YAsSe4 (space group P-1) by r2SCAN+rVV10 -> bulk over shear modulus 1.71, longitudinal sound speed 2.79 km/s, transverse sound speed 1.60 km/s, mean sound speed 1.78 km/s, Debye temperature 175 K, minimum lattice thermal conductivity 0.37 W/(m K)
rhombohedral MgCu4Si2 (space group R-3m, rhombohedral) by r2SCAN meta-GGA (remark: metallic, and in good metals electrons carry most of the heat) -> bulk over shear modulus 2.73, longitudinal sound speed 5.15 km/s, transverse sound speed 2.56 km/s, mean sound speed 2.87 km/s, Debye temperature 356 K, minimum lattice thermal conductivity 0.99 W/(m K)
La2Ni3AgSi4 (space group P-4m2) by r2SCAN meta-GGA (remark: metallic, and in good metals electrons carry most of the heat) -> bulk over shear modulus 1.83, longitudinal sound speed 5.69 km/s, transverse sound speed 3.20 km/s, mean sound speed 3.56 km/s, Debye temperature 413 K, minimum lattice thermal conductivity 1.0 W/(m K)
monoclinic RbKGeSeS2 (space group C2/m, monoclinic) by r2SCAN+rVV10 -> bulk over shear modulus 2.22, longitudinal sound speed 3.16 km/s, transverse sound speed 1.67 km/s, mean sound speed 1.87 km/s, Debye temperature 180 K, minimum lattice thermal conductivity 0.38 W/(m K)
orthorhombic Cr2Ni6Rh (space group Fmmm, orthorhombic) by r2SCAN meta-GGA (remark: metallic, and in good metals electrons carry most of the heat) -> bulk over shear modulus 1.84, longitudinal sound speed 5.95 km/s, transverse sound speed 3.34 km/s, mean sound speed 3.72 km/s, Debye temperature 492 K, minimum lattice thermal conductivity 1.4 W/(m K)
cubic Ca3PBr3 (space group I4132, cubic) by r2SCAN+rVV10 -> bulk over shear modulus 1.45, longitudinal sound speed 4.12 km/s, transverse sound speed 2.47 km/s, mean sound speed 2.73 km/s, Debye temperature 266 K, minimum lattice thermal conductivity 0.54 W/(m K)
trigonal YBiWO6 (space group P-31c, trigonal) by r2SCAN meta-GGA -> bulk over shear modulus 2.13, longitudinal sound speed 5.34 km/s, transverse sound speed 2.87 km/s, mean sound speed 3.20 km/s, Debye temperature 395 K, minimum lattice thermal conductivity 1.1 W/(m K)
orthorhombic Ca2Ni2O5 (space group Pbam, orthorhombic) by r2SCAN+U (remark: metallic, and in good metals electrons carry most of the heat) -> bulk over shear modulus 2.22, longitudinal sound speed 6.53 km/s, transverse sound speed 3.46 km/s, mean sound speed 3.87 km/s, Debye temperature 516 K, minimum lattice thermal conductivity 1.5 W/(m K)
olivine MgMnGeO4 by r2SCAN+U -> bulk over shear modulus 2.17, longitudinal sound speed 6.68 km/s, transverse sound speed 3.57 km/s, mean sound speed 3.99 km/s, Debye temperature 524 K, minimum lattice thermal conductivity 1.5 W/(m K) [lab value: longitudinal speed of sound 6.65 km/s (olivine structure, polycrystal, bulk density 4.35 g/cm3), transverse speed of sound 3.62 km/s (olivine structure, polycrystal, bulk density 4.35 g/cm3)]
monoclinic La2IrGe (space group P21/m, monoclinic) by r2SCAN meta-GGA (remark: metallic, and in good metals electrons carry most of the heat) -> bulk over shear modulus 4.70, longitudinal sound speed 3.24 km/s, transverse sound speed 1.32 km/s, mean sound speed 1.49 km/s, Debye temperature 150 K, minimum lattice thermal conductivity 0.37 W/(m K)
triclinic C22H30N2O12 (space group P-1, triclinic) by r2SCAN+rVV10 -> bulk over shear modulus 2.29, longitudinal sound speed 4.56 km/s, transverse sound speed 2.39 km/s, mean sound speed 2.67 km/s, Debye temperature 393 K, minimum lattice thermal conductivity 1.3 W/(m K)
Ba7Au4O (space group C2/m) by r2SCAN meta-GGA (remark: metallic, and in good metals electrons carry most of the heat) -> bulk over shear modulus 2.86, longitudinal sound speed 2.31 km/s, transverse sound speed 1.13 km/s, mean sound speed 1.27 km/s, Debye temperature 114 K, minimum lattice thermal conductivity 0.23 W/(m K)